Computed values

| crystal | space group | system | method | remark | result |
|---|---|---|---|---|---|
| isolated slab with 8 metal-atom layers built from bulk antipolar Pbca ZrO₂ in the (010) orientation | - | hkl relative to a 10.1 Å × 5.3 Å × 5.1 Å cell, unpassivated | one-shot HSE06 on r2SCAN+rVV10 orbitals and geometries | not checked against measurements | specific surface energy (mean of both faces) 1.54 J m⁻²; relative energy ΔE referenced to monoclinic P21/c bulk 363.2 meV per cation; parent-crystal ΔE vs. bulk monoclinic (P21/c) 54.5 meV per cation |
| unsupported 8-cation-layer HfO₂ (011) slab cleaved from the monoclinic P21/c phase | - | both in-plane lattice parameters strained by +3%, bare faces | one-shot HSE06 on r2SCAN+rVV10 orbitals and geometries | not checked against measurements | specific surface energy (mean of both faces, relative to the equally strained crystal) 1.47 J m⁻²; energy with respect to strain-free monoclinic bulk (P21/c) 504.4 meV per cation; parent-crystal energy at the film's strain, referenced to the bulk monoclinic P21/c phase at zero strain 51.1 meV per cation |
| free-standing (110) film of 3 cation layers cut from zinc blende (F-43m) ZnO | - | hkl relative to a 4.5 Å × 4.5 Å × 4.5 Å cell, unpassivated | r2SCAN+rVV10 | not checked against measurements | specific surface energy (mean of both faces) 1.37 J m⁻²; total energy with respect to the bulk wurtzite structure (space group P63mc) 848.2 meV per cation; energy of the crystal that it was cut from relative to the bulk wurtzite (P63mc) phase 17.1 meV per cation; magnitude of the vacuum-level offset between the two faces 0.00 eV |
| nickel disilicide (NiSi₂) | - | (221)-oriented surface, structure: fluorite (C1), reconstruction: none, vicinal to: (111), terrace termination: full Si-Ni-Si layer, edge termination: lowest in PBEsol energy at mid-range μ, least coordinated atom: Ni (CN 6), composition: stoichiometric | PBEsol | not checked against measurements | specific surface energy 1.32 J m⁻² |
| a free-standing (011) film of 5 cation layers cut from non-polar orthorhombic (Pbcn) Hf0.5Zr0.5O2 | - | indexed on a 4.9 × 5.7 × 5.2 Å cell, Hf and Zr in alternate planes, bare | one-shot HSE06 on r2SCAN+rVV10 orbitals and geometries | not checked against measurements; it may have no barrier to the lower form; only metastable | specific surface energy (mean of both faces) 1.68 J m⁻²; relative energy ΔE referenced to monoclinic P21/c bulk 880.7 meV per cation |
| CuAl2 | I4/mcm | (110) surface, outer planes as cut: Al/Al2/Al/Cu2 at depths of 0.0/1.4/2.7/3.5 Å, axes: 6.0 × 6.0 × 4.9 Å | optB88-vdW//rev-vdW-DF2 | not checked against measurements | specific surface energy (at mid-range chemical potentials) 1.24 J m⁻² |
| Ni₂Al₃(011̄1) surface | P3̄m1, No. 164 | outer planes as cut: Ni/Al/Al/Ni at depths of 0.0/0.4/1.4/1.8 Å, axes: 4.0 × 4.0 × 4.9 Å | optB88-vdW//rev-vdW-DF2 | not checked against measurements | specific surface energy (at mid-range chemical potentials) 2.41 J m⁻² |
| freestanding anatase (I41/amd) TiO₂ (001) slab with 6 cation layers | - | 2 by 2 cell, each surface having taken up 3 HF for every 57 Å² | PBEsol on r2SCAN+rVV10 geometries | not checked against measurements | specific surface energy (mean of both faces, relative to the crystal and free HF at 0 K) -0.29 J m⁻²; mean HF uptake energy per molecule, relative to the adsorbate-free film (negative if downhill) -1.652 eV |